ordered Hf0.5Ti0.5N (space group P4/mmm), zirconium atom occupying a titanium lattice site (ZrTi), 25% Zr-doped; PBEsol; density of states within about 0.4 eV of the Fermi level 0.395 states/eV per atom
SiGe (space group Pmma), (100) surface, 3.9 Å film, hydrogen-capped; PET-OMAD-S (machine-learned potential); surface energy relative to the bulk and H2 molecules 0.214 J/m²
ordered TiPtGe0.5Si0.5 (space group P-4m2), neutral vacancy on the titanium sublattice (VTi) (site 1 of 2), referenced to the elemental phases, 48 atoms per supercell, biaxial ε∥ = -0.75% in (001); r²SCAN (remark: doubtful: it includes the strain energy of another functional's geometry); formation energy 4.71 eV
ZnAl2O4 spinel (space group Fd-3m), neutral lithium interstitial (Li_i), 28 atoms per supercell; PBEsol; theoretical widest gap near the Fermi level 3.913 eV; theoretical gap between filled and empty levels 0.000 eV
RuPtGeSi (space group P2_1); PET-OMat-S (machine-learned potential); volume 14.4 Å³/atom
La2YLuO6 (space group P3m1), (11-20) surface, 5.7 Å film; WC (remark: doubtful: it includes the strain energy of another functional's geometry); surface energy 1.34 J/m2
HfSnS2Se2 (space group Pm); r2SCAN+rVV10 (remark: doubtful: it includes the strain energy of another functional's geometry); formation energy -1.05 eV/atom
Si2CGe (space group P3m1); PW91; density of states within about 0.4 eV of the Fermi level 0.145 states/eV per atom
Hf2TiN3 (hafnium titanium nitride) (space group Immm), (001) face, 18.7 Å thick film; PBEsol; density of states within about 0.2 eV of the Fermi level 0.481 states/eV per atom
CaFCl (space group P6_3/mmc), (11-20) face, 9.8 Å thick film; PBEsol; electron affinity 1.50 eV
AgCuGa2O4 (silver copper gallium oxide) (space group P-6m2); PBEsol; theoretical smallest direct gap 1.123 eV
PbSi2C3 (space group Imm2), (100) surface, 6.5 Å film; PBE+D3; theoretical smallest direct gap 0.597 eV
ordered Hg0.4Zn0.6S (space group R3m); Stillinger-Weber (force field); volume 21.8 Å³/atom
Li2CuS2 (lithium copper sulfide) (space group Pmm2), neutral sulfur self-interstitial (S_i), 30 atoms per supercell; PBE; largest shift of a host atom 1.084 Å
CaGaGeH (space group P3m1), (11-20) surface, 10.4 Å film; PBE0@PBE; theoretical band gap 1.53 eV
collapsed tetragonal CaFe2As2, neutral vacancy on the iron sublattice (VFe), 25 atoms per supercell; PBEsol; density of states within about 0.4 eV of the Fermi level 0.691 states/eV per atom